DFT results

[r²SCAN] Ba3MgRh2O9 [P63/mmc]: phonon band centre = 303 cm^-1, Debye temperature ΘD based on the mean phonon frequency ⟨ω⟩ = 582 K, max. phononic bandgap width = 65 cm^-1, zero-point energy correction = 56.4 meV per atom, cv at 298 K = 0.388 J/(g K)
[r²SCAN+U] Sr2CoUO6 [P21/c]: Sr-projected ⟨ωph⟩ = 129 cm^-1, Co-projected ⟨ωph⟩ = 196 cm^-1, U-projected ⟨ωph⟩ = 173 cm^-1, O-projected ⟨ωph⟩ = 361 cm^-1
[r²SCAN] CaBi₂SnO₈ (calcium bismuth tin oxide) [No. 65]: Ca-projected ⟨ωph⟩ = 254 cm^-1, Bi-projected ⟨ωph⟩ = 149 cm^-1, Sn-projected ⟨ωph⟩ = 195 cm^-1, O-projected ⟨ωph⟩ = 405 cm^-1
[r²SCAN+rVV10] nitrogen tetroxide [No. 14]: N-projected ⟨ωph⟩ = 858 cm^-1, O-projected ⟨ωph⟩ = 468 cm^-1
[r²SCAN] MgGaF₅ (magnesium gallium fluoride) [No. 20]: Mg-projected ⟨ωph⟩ = 335 cm^-1, Ga-projected ⟨ωph⟩ = 256 cm^-1, F-projected ⟨ωph⟩ = 329 cm^-1
[r²SCAN] Sr₂MnHfS₅ (strontium manganese hafnium sulfide) [No. 36]: Sr-projected ⟨ωph⟩ = 110 cm^-1, Mn-projected ⟨ωph⟩ = 165 cm^-1, Hf-projected ⟨ωph⟩ = 103 cm^-1, S-projected ⟨ωph⟩ = 232 cm^-1
[r²SCAN] Sc₂Rh₄ZnGa intermetallic [No. 123]: Sc-projected ⟨ωph⟩ = 232 cm^-1, Rh-projected ⟨ωph⟩ = 148 cm^-1, Zn-projected ⟨ωph⟩ = 163 cm^-1, Ga-projected ⟨ωph⟩ = 163 cm^-1
[r²SCAN] Ca₃NbN₃ (calcium niobium nitride) [No. 63]: Ca-projected ⟨ωph⟩ = 205 cm^-1, Nb-projected ⟨ωph⟩ = 230 cm^-1, N-projected ⟨ωph⟩ = 415 cm^-1
[r²SCAN] VCoAs (vanadium cobalt arsenide) [No. 62]: V-projected ⟨ωph⟩ = 217 cm^-1, Co-projected ⟨ωph⟩ = 229 cm^-1, As-projected ⟨ωph⟩ = 225 cm^-1
[r²SCAN+rVV10] LaZnSbS [R-3m]: La-projected ⟨ωph⟩ = 107 cm^-1, Zn-projected ⟨ωph⟩ = 110 cm^-1, Sb-projected ⟨ωph⟩ = 107 cm^-1, S-projected ⟨ωph⟩ = 234 cm^-1
[r²SCAN] Sc2W3O12 [Pbcn]: Sc-projected ⟨ωph⟩ = 280 cm^-1, W-projected ⟨ωph⟩ = 204 cm^-1, O-projected ⟨ωph⟩ = 446 cm^-1
[r²SCAN] Ba₄La₂RuSbO₁₂ [No. 12]: Ba-projected ⟨ωph⟩ = 90 cm^-1, La-projected ⟨ωph⟩ = 152 cm^-1, Ru-projected ⟨ωph⟩ = 261 cm^-1, Sb-projected ⟨ωph⟩ = 244 cm^-1, O-projected ⟨ωph⟩ = 359 cm^-1
[r²SCAN] SrYAgSe₂S [No. 63]: Ag-projected ⟨ωph⟩ = 92 cm^-1, Sr-projected ⟨ωph⟩ = 93 cm^-1, Y-projected ⟨ωph⟩ = 134 cm^-1, Se-projected ⟨ωph⟩ = 130 cm^-1, S-projected ⟨ωph⟩ = 228 cm^-1
[r²SCAN] YBiCu2O2S2 [P4mm]: Y-projected ⟨ωph⟩ = 170 cm^-1, Bi-projected ⟨ωph⟩ = 102 cm^-1, Cu-projected ⟨ωph⟩ = 92 cm^-1, O-projected ⟨ωph⟩ = 411 cm^-1, S-projected ⟨ωph⟩ = 219 cm^-1
[r²SCAN+rVV10] Al₃Te₃I [No. 62]: Al-projected ⟨ωph⟩ = 274 cm^-1, Te-projected ⟨ωph⟩ = 102 cm^-1, I-projected ⟨ωph⟩ = 72 cm^-1
[r²SCAN+U+rVV10] CrTa₂F₁₂ (chromium tantalum fluoride) [No. 2]: Cr-projected ⟨ωph⟩ = 239 cm^-1, Ta-projected ⟨ωph⟩ = 175 cm^-1, F-projected ⟨ωph⟩ = 319 cm^-1
[r²SCAN+rVV10] ZnSnSbP [No. 24]: Zn-projected ⟨ωph⟩ = 143 cm^-1, Sn-projected ⟨ωph⟩ = 131 cm^-1, Sb-projected ⟨ωph⟩ = 129 cm^-1, P-projected ⟨ωph⟩ = 273 cm^-1
[r²SCAN] ErCu₂Ge₂ (erbium copper germanide) [No. 139]: Er-projected ⟨ωph⟩ = 92 cm^-1, Cu-projected ⟨ωph⟩ = 148 cm^-1, Ge-projected ⟨ωph⟩ = 184 cm^-1
[r²SCAN+rVV10] Y3Ag4InS8 [R-3m]: phonon band centre = 152 cm^-1, Debye temperature ΘD based on the mean phonon frequency ⟨ω⟩ = 292 K, max. phononic bandgap width = 0 cm^-1, zero-point energy correction = 28.3 meV per atom, cv at 298 K = 0.352 J/(g K)
[r²SCAN] tetragonal lithium amide: Li-projected ⟨ωph⟩ = 396 cm^-1, N-projected ⟨ωph⟩ = 439 cm^-1, H-projected ⟨ωph⟩ = 1574 cm^-1
[r²SCAN+rVV10] CsYCdSe3 [Cmcm]: Cs-projected ⟨ωph⟩ = 55 cm^-1, Y-projected ⟨ωph⟩ = 132 cm^-1, Cd-projected ⟨ωph⟩ = 110 cm^-1, Se-projected ⟨ωph⟩ = 133 cm^-1
[r²SCAN+rVV10] CdS₂O₃·2H₂O [No. 14]: Cd-projected ⟨ωph⟩ = 104 cm^-1, H-projected ⟨ωph⟩ = 1676 cm^-1, S-projected ⟨ωph⟩ = 439 cm^-1, O-projected ⟨ωph⟩ = 453 cm^-1
[r²SCAN+rVV10] AgAlP₂S₆ [No. 5]: Ag-projected ⟨ωph⟩ = 57 cm^-1, Al-projected ⟨ωph⟩ = 253 cm^-1, P-projected ⟨ωph⟩ = 409 cm^-1, S-projected ⟨ωph⟩ = 254 cm^-1
[r²SCAN] Ba3SrRu2O9 [C2/c]: Ba-projected ⟨ωph⟩ = 84 cm^-1, Sr-projected ⟨ωph⟩ = 175 cm^-1, Ru-projected ⟨ωph⟩ = 254 cm^-1, O-projected ⟨ωph⟩ = 377 cm^-1